DFT results

When TbMoO₄Cl (C2/m, no. 12) is calculated with r²SCAN, the stiffness matrix element C46 is 3.6 GPa.
When thallium indium oxide (Tl₃InO₃) (P2₁/m, no. 11) is calculated with r2SCAN+rVV10, the stiffness matrix element C11 is 36.1 GPa, the stiffness matrix element C12 is 14.8 GPa, the stiffness matrix element C13 is 16.1 GPa, the stiffness matrix element C22 is 110 GPa, the stiffness matrix element C23 is 16.1 GPa and the stiffness matrix element C33 is 54.2 GPa.
We ran r2SCAN+rVV10 on C24H28Co2 (P-1) and found that its stiffness matrix element C44 is 4.5 GPa, its stiffness matrix element C55 is 11.0 GPa, its stiffness matrix element C66 is 5.6 GPa, its stiffness matrix element C14 is 0.9 GPa, its stiffness matrix element C15 is -2.6 GPa and its stiffness matrix element C16 is -0.8 GPa.
We ran r²SCAN on Ta2Co2Zn (P4/mbm) and found that its stiffness matrix element C11 is 263 GPa, its stiffness matrix element C12 is 161 GPa, its stiffness matrix element C13 is 138 GPa, its stiffness matrix element C33 is 327 GPa, its stiffness matrix element C44 is 103 GPa and its stiffness matrix element C66 is 106 GPa.
We ran r²SCAN on IrP3O9 (Cc) and found that its stiffness matrix element C46 is 18.5 GPa.
We ran r2SCAN+U+rVV10 on CsTiBr3 (C2/m) and found that its stiffness matrix element C11 is 35.1 GPa, its stiffness matrix element C12 is 11.3 GPa, its stiffness matrix element C13 is 7.4 GPa, its stiffness matrix element C22 is 35.3 GPa, its stiffness matrix element C23 is 7.4 GPa and its stiffness matrix element C33 is 42.9 GPa.
When La₄GeSbSe₂ (P2/m, no. 10) is calculated with r2SCAN+rVV10, the stiffness matrix element C46 is 20.0 GPa.
When intermetallic WPt₅ (Cmmm, no. 65) is calculated with r²SCAN, the stiffness matrix element C44 is 86.1 GPa, the stiffness matrix element C55 is 129 GPa and the stiffness matrix element C66 is 109 GPa.